First-principles data

The Ti_Rh–Ti_Rh defect pair in metallic rhodium (Fm-3m) (periodic simulation cell of 108 sites) was studied in DFT (r2SCAN), where its pair separation r(Ti–Ti) for the most stable structure identified equals 3.78 Å.